DFT results

[r²SCAN+rVV10] Sb3AsS6 (Pmc21): mean atoms-in-molecules (AIM) basin volume for Sb = 21.5 Å³, mean atoms-in-molecules (AIM) basin volume for As = 18.7 Å³, mean atoms-in-molecules (AIM) basin volume for S = 26.1 Å³